DFT results

indium aluminum nitride InAlN2 in I-42d, tetragonal, +3.6% (001) biaxial strain, out-of-plane dimension fixed / PBEsol+D3(BJ) / energy relative to the unstrained cell: 35.21 meV/atom / mean in-plane stress, positive in tension: 11.88 GPa
L12 NiAu3, -1.5% [110] uniaxial strain / EAM (force field) / energy relative to the unstrained cell: 1.346 meV/atom / uniaxial stress, positive in tension: -1.895 GPa